Q: What does DFT (r2SCAN) give for the (11-20) face of norsethite BaMgC2O6 in R-3m, no. 166 (5.0 Å thick layer)?
A: The avg. NN distance r_NN is 1.493 Å, the slab thickness between the outermost nuclei is 4.585 Å and the minimum distance between any two atoms is 1.250 Å.

Task: estimate the DFT (PBEsol) result for a neutral P vacancy in LaFe4P12 in Im-3 (34-atom cell).
Answer: mean density of states in a window of roughly ±0.4 eV centred on E_F 0.247 states/eV per atom

Q: What does DFT-LDA give for the (110) face of NaCl-type AgI (8.5 Å thick layer)?
A: The CBM depth below vacuum is 4.12 eV.

Task: estimate the r²SCAN+rVV10 result for the Li_{Ge} defect in Si3GeC4 in P-43m, no. 215 (site fraction 1/4).
Answer: net spin magnetization integrated over the cell 3 μB and largest on-site spin moment 0.310 μB

Q: What does PET-OMat-S (machine-learned potential) give for the Cd_{Al} defect in L21 TiRu2Al (site fraction 1/8)?
A: The energy of substitution is 3.03 eV.

Task: estimate the rev-vdW-DF2 result for HfSnS4 in C2/m, no. 12.
Answer: mean interlayer distance 5.875 Å

Q: What does PET-MAD-S 1.6 (machine-learned potential) give for the (0001) face of A7 Sb (18.4 Å thick layer)?
A: The surface energy σ is 0.18 J/m².

Q: What does DFT (PBEsol) give for Y4ZnP4O in P-43m, no. 215?
A: The calculated E_gap (HOMO-LUMO) is 0.000 eV.

Task: estimate the DFT (PBEsol) result for the (010) surface of Ti3MoN2 in Imm2 (8.3 Å film).
Answer: mean density of states in a window of roughly ±0.2 eV centred on E_F 0.851 states/eV per atom

Task: estimate the MACE-MPA-0 (machine-learned potential) result for Ga3PAsSb in P3m1, no. 156.
Answer: elastic modulus C44 27.96 GPa, ν_VRH 0.280, empirically predicted hardness H_V 4.569 GPa, longitudinal sound speed in the polycrystalline material 4.492 km s⁻¹, isotropic aggregate V_S 2.482 km s⁻¹ and elastic-constant Debye temperature T_D 283.0 K

Q: What does DFT (r2SCAN) give for a sheet of SnCuO2 in P4mm (3 layers) (remark: doubtful)?
A: The density of states at the Fermi energy is 0.241 states/eV per atom.

Task: estimate the DFT (PBEsol) result for LuSc2TaO7 in C2221.
Answer: density 7.209 g/cm3, avg. NN distance r_NN 2.022 Å, cell length a 7.071 Å, lattice parameter b 10.03 Å, unit cell dimension c 7.248 Å and average bond length from Lu to its 6 closest atoms 2.351 Å